Simulation summary

Formula & Space group & Case & Functional & Remark & Isotropic ²⁹Si hyperfine coupling a [MHz] & Axial ²⁹Si hyperfine coupling b (A∥ = a + 2b) [MHz] \\
\hline
low quartz (SiO₂) & - & Cu atom occupying a Si lattice site, charge -2, spin 1/2, about C2 symmetry, nucleus: Si with 4 O at 1.59 to 1.62 Å, 5.94 Å from the atom with the most spin, mean of 2 alike & r2SCAN on HSE06 geometries & the isotropic part lacks core polarization & -0.84 & -0.13 \\
Si-I & - & complex of an Al substitutional and a Ni interstitial defect, charge 0, spin 1/2, about Cs symmetry, nucleus: Si with 4 Si at 2.34 to 2.45 Å and 1 Ni at 2.38 Å, 2.38 Å from the atom with the most spin, mean of 2 alike & HSE06 hybrid DFT & the isotropic part lacks core polarization & 15.2 & 1.49 \\
4H-SiC & P63mc & Si on C's site next to a vacancy of C, 4H polytype, charge +1, spin 1/2, on the quasi-cubic site of C and the quasi-cubic site of C, about C1 symmetry, nucleus: Si with 4 Si at 2.16 to 2.21 Å, part of the defect, 3.5 Å from the atom with the most spin & r2SCAN on HSE06 geometries & the isotropic part lacks core polarization & -6.30 & -4.59 \\
zinc-blende SiGe & F-43m & vacancy of Ge next to a vacancy of Si, an ordered alloy, charge -2, spin 1, about Cs symmetry, nucleus: Si with 4 Ge at 2.40 to 2.44 Å, 4.33 Å from the atom with the most spin, mean of 4 alike & HSE06 hybrid DFT & the isotropic part lacks core polarization & -16.5 & -3.15 \\
β-Si₃N₄ & P6₃/m & complex of a Si-on-N antisite defect and an O interstitial defect, charge 0, spin 1/2, on the N site with 3 Si at a mean 1.74 Å, about C1 symmetry, nucleus: Si with 4 N at 1.71 to 1.74 Å, 3.44 Å from the atom with the most spin & HSE06 hybrid DFT & this charge is never the stable one; the isotropic part lacks core polarization & -5.55 & -0.40 \\
Si2N2O & Cmc21 & F on O's site next to a vacancy of N, charge -1, spin 1/2, about C1 symmetry, nucleus: Si with 3 N at 1.75 to 1.77 Å and 1 Si at 2.51 Å, 2.51 Å from the atom with the most spin & DD-PBE0 on HSE06 geometries & the isotropic part lacks core polarization & -529 & -22.8 \\
ferroelectric orthorhombic HfO₂ & - & Si atom occupying a Hf lattice site, charge +1, spin 1/2, about C1 symmetry, nucleus: Si with 6 O at 1.78 to 1.87 Å, part of the defect, 1.78 Å from the atom with the most spin & HSE06 hybrid DFT & the electron may be partly the host's own; the isotropic part lacks core polarization & 32.2 & -0.59 \\